Simulation summary

* bare, unpassivated (0001) surface of the α polymorph of Al2O3, surface Al atom (bonded to 3 O, and to F of the adsorbate; 0.2 Å above the adsorbate-free surface's top heavy atom) beside intact adsorbed CF4, adsorption density 0.73 nm⁻²: PBEsol ΔSCF on r²SCAN+rVV10 geometries (remark: its lab check passed, but had no case like this; its calibration, in a metal, may not carry over) aluminum 2p3/2 ionisation energy referred to the adsorbate-free surface's vacuum level after calibration against a single measured line 78.96 eV